Task: estimate the r2SCAN result for stannite-type GaZn2CuSe4 (1 0 1) (outermost layer a half layer of Cu, subsurface Se).
Answer: surface energy σ 0.5 J/m²

Q: What does r2SCAN give for orthorhombic intermetallic LaCoAl4 (1 0 1) (space group #51) (outermost layer a half layer of Al, subsurface La)?
A: The surface energy σ is 1.5 J/m².

Task: estimate the r2SCAN result for rhombohedral strontium rhodium ruthenium oxide Sr2RhRuO6 (10-11) (space group #148) (outermost layer a half layer of Rh, subsurface O).
Answer: surface energy σ 1.4 J/m²

Task: estimate the r2SCAN result for orthorhombic Zr3N4 (0 0 1) (outermost layer N, subsurface N, Zr and Zr).
Answer: surface energy σ 2.1 J/m²

Task: estimate the r2SCAN result for the (0001) surface of Mg3Au (space group P-3c1) (ending in 3 Mg over Mg).
Answer: surface energy σ 0.9 J/m²

Q: What does r2SCAN give for TlNO3-III (0 1 1) (space group #62) (outermost layer O, subsurface N and O)?
A: The surface energy σ is 0.2 J/m².

Task: estimate the r2SCAN+U result for rhombohedral NiCO3 (01-18) (space group #167) (outermost layer O, subsurface NiCO).
Answer: surface energy σ 0.9 J/m²

Task: estimate the r2SCAN+rVV10 result for monoclinic gold fluoride Au3F8 (1 0 -1) (space group #14) (outermost layer F, subsurface AuF2).
Answer: surface energy σ 0.5 J/m²